Computed values

Crystal, Case, Functional, Remark, Result
gaseous NbOCl3, name: trichlorooxoniobium, ωB97M-V//ωB97X-D3(BJ), -, proportion of Nb 4d character in the extra electron's orbital in the optimised anion structure 69 %; proportion of Cl 3p character in the extra electron's orbital in the optimised anion structure 22 %; added-electron orbital character not attributable to occupied free-atom shells (geometry-optimized anion) 6 %; RMS radius of the excess-electron orbital in the relaxed anion 1.6 Å
gaseous NbOF2, name: difluorooxoniobium, ωB97M-V//ωB97X-D3(BJ), -, proportion of Nb 4d character in the extra electron's orbital in the optimised anion structure 57 %; proportion of Nb 5s character in the extra electron's orbital in the optimised anion structure 38 %; RMS radius of the excess-electron orbital in the relaxed anion 1.8 Å
gaseous NbI, name: niobium monoiodide, ωB97M-V//ωB97X-D3(BJ), a ground state's spin is unsure, proportion of Nb 4d character in the extra electron's orbital in the optimised anion structure 88 %; proportion of I 5p character in the extra electron's orbital in the optimised anion structure 7 %; added-electron orbital character not attributable to occupied free-atom shells (geometry-optimized anion) 6 %; RMS radius of the excess-electron orbital in the relaxed anion 1.6 Å
gaseous [NbF5]2, name: niobium pentafluoride dimer, ωB97M-V//ωB97X-D3(BJ), -, proportion of Nb 4d character in the extra electron's orbital in the optimised anion structure 72 %; proportion of F 2p character in the extra electron's orbital in the optimised anion structure 19 %; added-electron orbital character not attributable to occupied free-atom shells (geometry-optimized anion) 9 %; RMS radius of the excess-electron orbital in the relaxed anion 1.3 Å
gaseous NbO(OMe)2, name: dimethoxooxoniobium, ωB97M-V//ωB97X-D3(BJ), -, proportion of Nb 4d character in the extra electron's orbital in the optimised anion structure 57 %; proportion of Nb 5s character in the extra electron's orbital in the optimised anion structure 37 %; RMS radius of the excess-electron orbital in the relaxed anion 1.9 Å
gaseous NbFCl4, name: tetrachlorofluoroniobium, ωB97M-V//ωB97X-D3(BJ), -, proportion of Nb 4d character in the extra electron's orbital in the optimised anion structure 66 %; proportion of Cl 3p character in the extra electron's orbital in the optimised anion structure 28 %; added-electron orbital character not attributable to occupied free-atom shells (geometry-optimized anion) 7 %; RMS radius of the excess-electron orbital in the relaxed anion 1.7 Å
gaseous Nb(vinyl)Cl4, name: tetrachloro(vinyl)niobium, ωB97M-V//ωB97X-D3(BJ), -, proportion of Nb 4d character in the extra electron's orbital in the optimised anion structure 71 %; proportion of Cl 3p character in the extra electron's orbital in the optimised anion structure 19 %; added-electron orbital character not attributable to occupied free-atom shells (geometry-optimized anion) 5 %; RMS radius of the excess-electron orbital in the relaxed anion 1.7 Å
gaseous NbBr2, name: niobium dibromide, ωB97M-V//ωB97X-D3(BJ), a ground state's spin is unsure, proportion of Nb 4d character in the extra electron's orbital in the optimised anion structure 80 %; proportion of Br 4p character in the extra electron's orbital in the optimised anion structure 16 %; added-electron orbital character not attributable to occupied free-atom shells (geometry-optimized anion) 4 %; RMS radius of the excess-electron orbital in the relaxed anion 1.6 Å
gaseous Nb(NtBu)(OH), name: (tert-butylimido)(hydroxo)niobium, ωB97M-V//ωB97X-D3(BJ), a ground state's spin is unsure, proportion of Nb 4d character in the extra electron's orbital in the optimised anion structure 75 %; proportion of Nb 5s character in the extra electron's orbital in the optimised anion structure 13 %; added-electron orbital character not attributable to occupied free-atom shells (geometry-optimized anion) 7 %; RMS radius of the excess-electron orbital in the relaxed anion 1.6 Å
gaseous NbS2, name: niobium disulfide, ωB97M-V//ωB97X-D3(BJ), -, proportion of Nb 4d character in the extra electron's orbital in the optimised anion structure 77 %; proportion of S 3p character in the extra electron's orbital in the optimised anion structure 16 %; added-electron orbital character not attributable to occupied free-atom shells (geometry-optimized anion) 8 %; RMS radius of the excess-electron orbital in the relaxed anion 1.6 Å
gaseous NbO(OMe)3, name: trimethoxooxoniobium, ωB97M-V//ωB97X-D3(BJ), -, proportion of Nb 4d character in the extra electron's orbital in the optimised anion structure 62 %; proportion of O 2p character in the extra electron's orbital in the optimised anion structure 17 %; proportion of Nb 5s character in the extra electron's orbital in the optimised anion structure 16 %; RMS radius of the excess-electron orbital in the relaxed anion 1.7 Å